## NaLiOs<sub>2</sub>O<sub>6</sub> (Pc, #7)
a study of an altermagnet's splitting in HSE06 (with r2SCAN's k-mesh correction) results
average altermagnetic splitting ⟨ΔE⟩ from HSE06: 0.052 eV

## CoIBr (Cc, #9)
a study of an altermagnet's splitting in HSE06 (with r2SCAN+U+rVV10's k-mesh correction) results
average altermagnetic splitting ⟨ΔE⟩ from HSE06: 0.069 eV

## LiAgMnS2 (Fdd2)
a study of an altermagnet's splitting in HSE06 (with r2SCAN's k-mesh correction) results
remark: from a coarse k-mesh
average altermagnetic splitting ⟨ΔE⟩ from HSE06: 0.055 eV

## TlCuMnTe<sub>2</sub> (Cc, #9)
a study of an altermagnet's splitting in HSE06 (with r2SCAN's k-mesh correction) results
remark: from a coarse k-mesh
average altermagnetic splitting ⟨ΔE⟩ from HSE06: 0.044 eV